First-principles data

Formula; Space group; Method; Result
Li3BiS3 (lithium bismuth sulfide); P21/m; r2SCAN+rVV10; "separation ΔE between the top valence band and the next lower band at the hole band edge 0.22 eV; minimum energy separation to the next conduction band for states near the CBM 0.04 eV; smallest energy separation to the next band among states near the valence band maximum 0.14 eV; avg. intralayer electron eff. mass 0.23 m_0"
CsPdBr3 (cesium palladium bromide); Fmmm; r2SCAN+rVV10; formation energy -0.99 eV atom⁻¹
intermetallic Ra3Mg2Hg; P4/mmm; PBEsol with the coupling to phonons; γ 12.63 mJ/(mol K²)
LiAuSn; P63/mmc; r2SCAN, for the best-conducting or the mean polarisation; lowest plasmon energy for the most conductive or the average polarisation 10.29 eV
InZrS2 (indium zirconium sulfide); R-3m; r2SCAN, from the optical spectrum; Drude plasma frequency 4.18 eV
intermetallic AgGa; Pmma; r²SCAN; "D_calc 8.61 g cm⁻³; formation energy ΔEcp relative to the most competing phases 71 meV/atom; cohesive energy per atom 2.79 eV atom⁻¹; DOS at the Fermi level 0.28 per eV per atom"
RbNaTe (rubidium sodium telluride); P4/nmm; r2SCAN+rVV10; cell volume per atom 36.6 Å³/atom
Rb4Sr2Sb2O; I4/mmm; r2SCAN+rVV10; "D_calc 4.47 g cm⁻³; formation energy ΔEcp relative to the most competing phases 82 meV/atom; cohesive energy per atom 2.89 eV atom⁻¹"